## Na₃Sr₃AsSb₂ (#189)
DFT-LDA results
softest optical mode frequency at q = 0 (negative if unstable): 89.01 cm⁻¹

## BaRh₂Sb₂ (#139)
HSE06 hybrid DFT results
softest optical mode frequency at q = 0 (negative if unstable): 80.08 cm⁻¹

## IrAsTe (#198)
r2SCAN meta-GGA results
softest optical mode frequency at q = 0 (negative if unstable): 104.8 cm⁻¹
directionally averaged lattice thermal conductivity κL at 300 K: 19.61 W m-1 K-1
isotopically pure lattice thermal conductivity κ_pure at 300 K, averaged over x, y and z: 20.21 W m-1 K-1

## Mg2YZn3 (P4/mmm)
PET-MAD-S 1.6 (machine-learned potential) results
softest optical mode frequency at q = 0 (negative if unstable): 91.47 cm⁻¹

## Sn₄ZnTe₅ (#79)
r2SCAN meta-GGA results
softest optical mode frequency at q = 0 (negative if unstable): 13.04 cm⁻¹

## BAl₃Sb₄ (#160), external pressure of 1.5 GPa
r2SCAN meta-GGA results
softest optical mode frequency at q = 0 (negative if unstable): 42.78 cm⁻¹

## Cd₂MgSeTe₂ (#156)
DFT (PBEsol) results
softest optical mode frequency at q = 0 (negative if unstable): 26.82 cm⁻¹
directionally averaged lattice thermal conductivity κL at 300 K: 4.054 W m-1 K-1
κ_lat ⊥ c at 300 K: 4.304 W m-1 K-1
isotopically pure lattice thermal conductivity κ_pure at 300 K, averaged over x, y and z: 4.118 W m-1 K-1

## N₃SO₂F (#9), external pressure of 1 GPa
rVV10 results
softest optical mode frequency at q = 0 (negative if unstable): 54.72 cm⁻¹

## MgRh₂Si (#123)
DFT (PBEsol) results
softest optical mode frequency at q = 0 (negative if unstable): 105.1 cm⁻¹

## YTiGe (#129), cell parameters taken from YZrGe
DFT (PBEsol) results
softest optical mode frequency at q = 0 (negative if unstable): 101.6 cm⁻¹

## SrTiV₂O₈ (#164)
DFT (PBEsol) results
softest optical mode frequency at q = 0 (negative if unstable): -51.19 cm⁻¹
average electronic part of the relative permittivity: 4.782
mean long-wavelength refractive index: 2.187
signed birefringence (nε − nω): -0.172

## Y₂CuGa (#225)
HSE06 hybrid DFT results
softest optical mode frequency at q = 0 (negative if unstable): 78.56 cm⁻¹

## Sr2RuInO6 (Fm-3m)
SevenNet-0 (machine-learned potential) results
remark: not the ground state
softest optical mode frequency at q = 0 (negative if unstable): -178.1 cm⁻¹

## Nb2Mn3Sn (R-3m)
HSE06 hybrid DFT results
remark: doubtful
softest optical mode frequency at q = 0 (negative if unstable): -59.52 cm⁻¹

## HfCrC (#156)
MACE-MPA-0 (machine-learned potential) results
softest optical mode frequency at q = 0 (negative if unstable): 155.9 cm⁻¹

## CdHgSTe (#8), sheared by +3.6% between the [010] and [001] axes
DFT (PBEsol) results
softest optical mode frequency at q = 0 (negative if unstable): 21.75 cm⁻¹